Q: What does r²SCAN+rVV10 give for Al₂MgSe₄ [No. 164] (remark: the crystal is unstable)?
A: The energy to release solid Se is 1.66 eV per Se atom.